{"compound": "Nb13Ge3", "space_group": "Fm-3", "system": "(311) surface", "method": "r2SCAN", "specific surface energy [J m-2]": 2.31}
{"compound": "monoclinic BaCa₄Ge₂N₆(11-1) surface", "space_group": "C2/m, monoclinic", "method": "r2SCAN", "specific surface energy [J m-2]": 0.95}
{"compound": "orthorhombic Co₂NiB(110) surface", "space_group": "Pnma, orthorhombic", "method": "r2SCAN", "specific surface energy [J m-2]": 2.50}
{"compound": "ZnInGaGeAs4", "space_group": "I-4", "system": "(100) surface", "method": "r2SCAN", "specific surface energy [J m-2]": 0.81}
{"compound": "tetragonal Ba₄SrO₄(112) surface", "space_group": "I4/m, tetragonal", "method": "r2SCAN", "remark": "perhaps lowered by a distortion", "specific surface energy [J m-2]": 0.23}
{"compound": "trigonal Rb₂PbF₆(01-12) surface", "space_group": "P-3m1, trigonal", "method": "r2SCAN", "specific surface energy [J m-2]": 0.20}
{"compound": "trigonal Cu₂AsPS₂(2-1-11) surface", "space_group": "P3₁, trigonal", "method": "r2SCAN", "remark": "may be polar", "specific surface energy [J m-2]": 0.52}
{"compound": "cubic LiScAu₆(100) surface", "space_group": "Fm-3m, cubic", "method": "r2SCAN", "specific surface energy [J m-2]": 1.01}
{"compound": "BaLaTi2O5N", "space_group": "Pmc21", "system": "(201) surface", "method": "r2SCAN", "specific surface energy [J m-2]": 1.14}
{"compound": "tetragonal Sc₄ZrAu₅(132) surface", "space_group": "P4/m, tetragonal", "method": "r2SCAN", "specific surface energy [J m-2]": 1.37}
{"compound": "orthorhombic TiTa₅W₅B₂(106) surface", "space_group": "Amm2, orthorhombic", "method": "r2SCAN", "specific surface energy [J m-2]": 3.60}
{"compound": "tetragonal MgPt₅Si(112) surface", "space_group": "P4/mmm, tetragonal", "method": "r2SCAN", "specific surface energy [J m-2]": 1.70}
{"compound": "rhombohedral La₁₅Al₁₅HfSnO₄₈(0001) surface", "space_group": "R3, rhombohedral", "method": "r2SCAN", "remark": "may be polar", "specific surface energy [J m-2]": 1.86}
{"compound": "orthorhombic DyGaSn(010) surface", "space_group": "Cmcm, orthorhombic", "method": "r2SCAN", "specific surface energy [J m-2]": 0.62}
{"compound": "tetragonal AlReO₄(112) surface", "space_group": "I-4m2, tetragonal", "method": "r2SCAN", "specific surface energy [J m-2]": 0.67}
{"compound": "orthorhombic LiGa₂(010) surface", "space_group": "Cmmm, orthorhombic", "method": "r2SCAN", "specific surface energy [J m-2]": 0.59}